First-principles data

TiV2NbO8 (Cmm2, orthorhombic), shear strain of +1.5% between the [001] and [100] directions
functional: r²SCAN+rVV10
density of states N(E) averaged over approximately EF ± 0.4 eV: 0.282 states/eV per atom
spin polarisation near the Fermi level: 99.72 %
maximum local spin moment: 1.504 μB

Li8VO6 (R-3, rhombohedral)
functional: PBEsol
density: 2.783 g/cm^3
average nearest-neighbor distance: 1.911 Å
length of lattice vector a: 5.318 Å
c: 14.79 Å
⟨dNN⟩ (V site, 6-fold coordination): 1.976 Å

Na2TaNbO6 (P4/m, tetragonal)
functional: PBEsol
ΔEf: -2.66 eV per atom

Ir2Co3Al5 (P-6m2)
functional: PBE
volume: 14.0 Å³ per atom